{"formula": "zinc-blende AlAs", "case": "Sn incorporated on the Al sublattice, charge +1", "xc": "DFT (PBEsol)", "tin–arsenic distance for the 4 closest arsenic neighbors [Å]": 2.60, "Sn–As stretching force constant for the 4 nearest As neighbors [eV/Å²]": 6.4}